DFT results

Task: estimate the r2SCAN result for the MoTiGe2Si2(110) surface in F222 (6.3 Å film) (remark: doubtful: it includes the strain energy of another functional's geometry).
Answer: specific surface energy 1.97 J m-2

Q: What does PBEsol give for NbTaSe8 in P422?
A: The formation enthalpy is -0.57 eV per atom.

Q: What does SevenNet-0 (machine-learned potential) give for Hf5NbN6 in C2/m?
A: The bulk elastic modulus is 300 GPa.

Q: What does PBE give for SiSn in R-3m?
A: The volume is 27.8 Å3/atom.

Task: estimate the LDA result for a neutral interstitial O atom (O_i) in Mo2S3Se in P3m1 (24-atom cell, from the pure elements) (remark: doubtful: it includes the strain energy of another functional's geometry).
Answer: ΔE_f 0.84 eV

Task: estimate the PBEsol result for a neutral Ga interstitial in In2GaN3 in Pm (24-atom cell, from the pure elements).
Answer: ΔE_f 5.29 eV

Task: estimate the PBEsol result for the TiZrSi4(001) surface in P2/c (4.3 Å film) (remark: doubtful).
Answer: E_vac − E_F 3.68 eV

Task: estimate the PBE result for a (11-20) film of ZnSe (about 8 Å thick, with Te for the outermost Se).
Answer: average nearest-neighbor distance ⟨d_NN⟩ 2.490 Å, separation of the outermost nuclei along the surface normal 6.920 Å and d_NN between a substituted site and the rest of the film 2.577 Å